crystal & symmetry & system & functional & residual electrical resistivity [uOhm cm] & specific residual resistivity of the defects ρ$_0$/c [μΩ cm per % of sites] \\
\hline
Mo & Im-3m & chlorine atoms randomly occupying molybdenum lattice sites, 6.0 defects per 100 lattice sites, static lattice, directionally averaged & LDA + Kubo-Greenwood on PBEsol geometries & 49.9 & 8.3 \\
RuAl & Pm-3m & zirconium atoms randomly occupying aluminum lattice sites, Al-site fraction 12%, overall site fraction 6.1/100, no phonons, direction-averaged & r2SCAN + Kubo-Greenwood on PBEsol geometries & 25.2 & 4.1 \\